First-principles data

1. Mo2BaO4 (space group Fd-3m): r2SCAN+U B_0 138 GPa
2. SnAl2CdAs4 (space group Pmn2_1): HSE06 hybrid DFT computed energy gap 1.49 eV
3. CoS (cobalt(II) sulfide) (space group P1), no spin: r2SCAN+rVV10 density 5.59 g/cm3, cohesion energy 4.45 eV per atom, Fermi-level density of states 0.389 per eV per atom; vs experiment: CoS (P63/mmc): density = 5.95 g/cm³, cohesive energy = 805 kJ/mol (heats of formation)
4. V2MgCuO6 (space group P1): r2SCAN+U cell volume per atom 10.0 Å³/atom
5. GaGe14Sb (space group F-43m): r2SCAN meta-GGA net magnetization 0.00 μ_B/atom
6. HfPdO4 (space group Cmmm): r2SCAN meta-GGA computed smallest direct gap 0.57 eV
7. Cu3RuO4 (space group Cmmm): r2SCAN meta-GGA computed energy gap 0.00 eV
8. Mn2BiSmSi2O10 (space group C2): r2SCAN meta-GGA (remark: 4f moments left out) max. atomic moment 3.12 Bohr magnetons, magnetization 0.00 T, E(lowest non-FM order) − E(FM) -7 meV per magnetic atom
9. Ta2Mg3N4 (space group P2_1/m): r2SCAN meta-GGA net magnetization 0.00 μ_B/atom
10. Fe9O10 (space group P-1): DFT (HSE06) HSE06 band gap before the G0W0 quasiparticle correction 1.72 eV
11. YRhW3O12 (space group R-3): HSE06 hybrid DFT computed energy gap 4.03 eV
12. Ti6VTc3O20 (space group I41md): r2SCAN+U density 4.97 g/cm3, energy relative to the most stable decomposition products 12 meV atom⁻¹
13. CoW2NbB3 (space group Cmcm): r2SCAN meta-GGA (remark: the magnetic order is undecided) net magnetization 0.05 μ_B/atom
14. W3B (space group R-3c), (10-14) face: r2SCAN meta-GGA surface energy γ 2.68 J/m2
15. HgTiNa (space group P2_1/m): r2SCAN meta-GGA cell volume per atom 22.8 Å³/atom
16. LaGeO6P (space group P-1): r2SCAN+rVV10 formation enthalpy -2.79 eV per atom
17. Co4ThLaB4 (space group P4/mmm), double counting: fixed, bands: r2scan, kelvin: 600: r2SCAN+DMFT at 600 K with a fixed double counting, paramagnetic DMFT bandgap E_g in the PM phase 0.0 eV, DFT+DMFT mass enhancement factor 1.11, γ_DMFT per f.u. 7.4 mJ/(mol K²), maximum persistent local magnetic moment along one axis in the paramagnetic state (DMFT) 0.03 Bohr magnetons, maximum DMFT instantaneous local moment √⟨m_z²⟩ 1.39 Bohr magnetons
18. Bi3Fe (space group Pnma), (102) face: r2SCAN+rVV10 surface energy γ 0.36 J/m2
19. ZnAl2Si2 (space group C2/m): r2SCAN meta-GGA computed energy gap 0.00 eV
20. SnIn11 (space group P6/mmm): r2SCAN meta-GGA net magnetization 0.00 μ_B/atom
21. Sn5Zn3Ir2 (space group P4/mmm): r2SCAN meta-GGA density 9.69 g/cm3, energy relative to the most stable decomposition products 262 meV atom⁻¹, cohesion energy 3.44 eV per atom, Fermi-level density of states 0.61 per eV per atom
22. Ba4As2Te (space group Cc): r2SCAN+rVV10 formation enthalpy -1.61 eV per atom
23. Bi5Rh4Ni (space group Cmmm): r2SCAN+rVV10 formation enthalpy 0.00 eV per atom
24. Zr3O (space group P6_222): r2SCAN meta-GGA B_0 133 GPa